Simulation summary

1. Zn3CdMgSe5 (No. 44), neutral Se vacancy (VSe) (site 2 of 5), 30-site supercell: r2SCAN mean outward shift of the defect site's first shell of neighbours -0.197 Å, largest shift of a host atom 0.876 Å
2. (11-20) HgCdS2 surface (No. 156), film thickness 6.3 Å: LDA (remark: doubtful: it includes the strain energy of another functional's geometry) surface energy 0.5 J/m²